Calculated properties

O substituting for N (site 2 of 2) in Ti4N3 in R-3m (1 in 12) was studied in SCAN+rVV10 (remark: doubtful: the average over energy may be far from the value at the Fermi level itself, and can even change the other way), where its density of electronic states g(E) within roughly 0.4 eV on either side of the Fermi level equals 0.449 states/eV per atom.

Zr incorporated on the La sublattice in cubic La₃Se₄ in I4̄3d, no. 220 (on 1 of 12 sublattice sites) was studied in HSE, where its density of electronic states g(E) within roughly 0.4 eV on either side of the Fermi level equals 0.339 states/eV per atom.